{"formula": "Cu2PBr", "sg": "P-6m2", "xc": "optB88-vdW", "mean atomic volume [A^3/atom]": 21.5}